DFT results

AlGaSb2O8 in No. 3 by SCAN (remark: doubtful: it includes the strain energy of another functional's geometry) → mixing energy relative to GaSbO4 and AlSbO4 in the Pnc2 structure 0.727 meV per atom